Simulation summary

crystal & case & method & remark & C_Q(¹⁷O) [MHz] \\
\hline
reduced-density amorphous InGaZnO4 (ρ = 5.24 g cm⁻³) & O atom (bonded to 1 In, 1 Ga and 1 Zn; 3.28 Å from the defect) at interstitial H (charge -1; as H on metal; nearest metals In at 1.8 Å, Zn at 2.7 Å, Zn at 2.7 Å, Ga at 2.9 Å and Ga at 3.3 Å) & HSE06 on r²SCAN geometries & such values missed their lab check; a learned potential made the glass; usually not the lowest form at this charge & 5.30 \\